First-principles data

orthorhombic C₃MoY₃ (Cmcm), neutral point defect Mo_Y (site 1 of 2), periodic cell with 28 atoms by HSE12s → DOS near EF (about ±0.4 eV) 0.272 states/eV per atom
monoclinic Ag₄Ge₂La₃Sn₂ (C2/m), point defect In_Sn, site fraction 1/6 by DFT-HSE06 → DOS near EF (about ±0.4 eV) 0.261 states/eV per atom
CaPt2Ga2 (P4/nmm) by rMS-RPBEl → DOS near EF (about ±0.4 eV) 0.412 states/eV per atom
Mn3IrPt11Ga (P4mm) by HSEsol → DOS near EF (about ±0.4 eV) 0.469 states/eV per atom, spin polarization P close to the Fermi level 11.24 %, largest local spin magnetic moment μ_spin 4.322 μB
alpha-SnO (P4/nmm), C substituting for O, 1 in 16 by r2SCAN+rVV10 (remark: doubtful: the average over energy may be far from the value at the Fermi level itself, and can even change the other way) → DOS near EF (about ±0.4 eV) 0.103 states/eV per atom
tetragonal GeScSe (P4/nmm), point defect Y_Sc, 12.5% Y doping by r2SCAN+SOC (remark: doubtful) → DOS near EF (about ±0.4 eV) 0.336 states/eV per atom
tetragonal Ca₂IrSn₈ (P4/mmm) by LAK → DOS near EF (about ±0.4 eV) 0.354 states/eV per atom
Hf4SnC2As (P-6m2), neutral As vacancy, 32-atom cell by DFT-PBEsol (remark: doubtful: the average over energy may be far from the value at the Fermi level itself, and can even change the other way) → DOS near EF (about ±0.4 eV) 0.337 states/eV per atom
cubic In₂OSc₆ (Fm3̄m), point defect Pb_In, site fraction 1/8 by DFT-PBEsol → DOS near EF (about ±0.4 eV) 1.035 states/eV per atom
tetragonal Ti₅WZn₂ (I4/mmm), point defect Nb_Ti (next to 8 Ti, 2 W and 4 Zn), site fraction 1/20 by DFT-r2SCAN → DOS near EF (about ±0.4 eV) 1.191 states/eV per atom
TiMo3N4 (P63/mmc), C substituting for N (next to 6 Mo), 12.5% C by DFT-HSE06 → DOS near EF (about ±0.4 eV) 0.343 states/eV per atom
rhombohedral In₂SSc₂ (R3̄m), neutral point defect Oᵢ, periodic cell with 35 atoms by DFT-r2SCAN → DOS near EF (about ±0.4 eV) 0.530 states/eV per atom
tetragonal Sc₄SiTe₃ (I4/mmm) by DFT-PBEsol → DOS near EF (about ±0.4 eV) 0.455 states/eV per atom
trigonal molybdenum mononitride (P31c) by DFT-HSE06 (remark: doubtful: the cells may differ in a second way, such as a distortion that only some of them made, so their differences needn't come from the stated change) → DOS near EF (about ±0.4 eV) 0.221 states/eV per atom
tetragonal NiPd₂Sc (P4/mmm) by DFT-r2SCAN → DOS near EF (about ±0.4 eV) 0.646 states/eV per atom, spin polarization P close to the Fermi level -49.25 %, largest local spin magnetic moment μ_spin 0.446 μB
monoclinic Al₈CaFe₄ (C2/m), neutral point defect Bᵢ, periodic cell with 26 atoms by DFT-r2SCAN → DOS near EF (about ±0.4 eV) 0.422 states/eV per atom, spin polarization P close to the Fermi level -34.55 %, net spin magnetization integrated over the cell 13.37 μB, largest local spin magnetic moment μ_spin 1.927 μB